Simulation summary

* Ta2Pb in Cmcm: PBEsol calculated bandgap energy 0.00 eV
* A15 W, -1.5% biaxial strain parallel to (001): PBEsol D(E) averaged from about 0.2 eV below to about 0.2 eV above EF 0.316 states/eV per atom, E_strain 16.78 meV/atom, average in-plane normal stress (+ tensile, − compressive) -11.54 GPa